First-principles data

Calculations on the initial uptake of (1-ethyl-1,4-cyclohexadiene)(ethylbenzene)ruthenium after the inhibitor acetylacetone (enol) (100 Pa; a layer with a one-molecule gap in each cell wherever it stays) on bare Ru(0001) versus methylated amorphous SiO2 (a model of SiOCH), with 2.8 Si-CH3 and 1.4 OH per nm² (precursor at 10 Pa) with transition-state theory on rev-vdW-DF2//r2SCAN+rVV10 (no better than guessing on published processes) (remark: this method missed its lab check on sticking probabilities; first steps on ideal surfaces, not a film's selectivity; one patch of a glass that a learned potential made; the limits are for a further step that takes 1 s or no time; the slab may have a lower form; this approach missed its lab check on selectivity; uptake on Ru(0001) is rough; uptake on SiOCH may be too low) yield a lower limit of the common logarithm of the Ru(0001)-to-SiOCH uptake-rate ratio at 150 °C of -7.7, a lower limit of the common logarithm of the Ru(0001)-to-SiOCH uptake-rate ratio at 250 °C of -5.8, a lower limit of the common logarithm of the Ru(0001)-to-SiOCH uptake-rate ratio at 350 °C of -4.5, an upper limit of log10(R_Ru(0001)/R_SiOCH) for uptake at 150 °C of -5.2, an upper limit of log10(R_Ru(0001)/R_SiOCH) for uptake at 250 °C of -1.1 and an upper limit of log10(R_Ru(0001)/R_SiOCH) for uptake at 350 °C of 0.9.